At the HSE06 level, HfSnO4 (space group C2/c) (-0.75% biaxial strain in the (100) plane) shows a calculated band gap of 5.0 eV.